DFT results

When Au2GeS3 (Cc) is calculated with GGA-PBEsol, the mean distance from the Au site to its 4 nearest neighbours is 2.564 Å. We ran HSE on SnMnBaSb (Cmcm) and found that its volume is 31 Å³ per atom. We ran HSE06+D3(BJ) on BiN2F5 (Immm) (on the lattice of SbN2F5) and found that its calculated smallest direct gap is 4.965 eV. We ran GGA-PBEsol on Ga2HgS2Se2 (C2) (applied [100]–[010] shear of +1.5%) (remark: doubtful) and found that its mean electronic relative permittivity is 7.936 and its long-wavelength refractive index (mean over directions) is 2.817.